First-principles data

amorphous indium-gallium oxide (1:5 In:Ga), O atom (neighbours Ga at 1.84 Å (which has 4 O), Ga at 1.84 Å (4 O), Ga at 2.08 Å (5 O)), defect-free, melt-quenched sample 8, broadened by 1 eV, energy scale aligned to the experimental peak of ZnO by r2SCAN with a full core hole (remark: such values missed their lab check; a learned potential made the glass) → onset of the O K-edge absorption (where the cross-section reaches 0.25 Mb) 532.73 eV, centroid of the O K-edge absorption (over 528 to 548 eV) 538.73 eV, peak energy of the O K-edge absorption (1st of 3 peaks) 534.7 eV, peak energy of the O K-edge absorption (2nd of 3 peaks) 538.0 eV, peak energy of the O K-edge absorption (3rd of 3 peaks) 545.2 eV
amorphous In-Ga-Zn oxide (In:Ga:Zn = 4:1:1), In atom (bonded to 5 O; to 6 O without the defect; 2.52 Å from the defect) at an O vacancy (charge 0; the missing O was bonded to 3 In; nearest metals In at 1.7 Å, In at 2.1 Å, In at 2.5 Å, In at 3.1 Å and In at 3.1 Å) by r2SCAN (remark: not checked against measurements; a learned potential made the glass; it may ionize in a larger cell; with the core hole its sign may differ) → initial-state In 1s binding-energy shift (relative to its element's mean in the defect-free film) -0.12 eV, initial-state In 1s binding-energy shift (relative to the same atom without the defect) 0.47 eV